DFT results

- Hg6S2SeTe3 in P3m1: SevenNet-l3i5 (machine-learned potential) C44 8.35 GPa, isotropic Poisson ratio (VRH) 0.383, longitudinal acoustic velocity (polycrystalline average) 2.568 km s⁻¹, transverse elastic wave velocity in the polycrystal 1.120 km s⁻¹, Debye temperature (elastic) 117.8 K
- ScTiCo₂ in #123: PET-OMat-S (machine-learned potential) C44 56.58 GPa, isotropic Poisson ratio (VRH) 0.326, longitudinal acoustic velocity (polycrystalline average) 5.674 km s⁻¹, transverse elastic wave velocity in the polycrystal 2.884 km s⁻¹, Debye temperature (elastic) 397.0 K
- MgTaRh₂ in #123: SevenNet-0 (machine-learned potential) (remark: doubtful: it relaxed to a cell whose proportions differ from the given one's by over 8%) C44 22.49 GPa, isotropic Poisson ratio (VRH) 0.399, longitudinal acoustic velocity (polycrystalline average) 3.725 km s⁻¹, transverse elastic wave velocity in the polycrystal 1.527 km s⁻¹, Debye temperature (elastic) 203.2 K
- LiYbCd in #187: MACE-MPA-0 (machine-learned potential) C44 13.75 GPa, isotropic Poisson ratio (VRH) 0.265, longitudinal acoustic velocity (polycrystalline average) 2.519 km s⁻¹, transverse elastic wave velocity in the polycrystal 1.424 km s⁻¹, Debye temperature (elastic) 160.1 K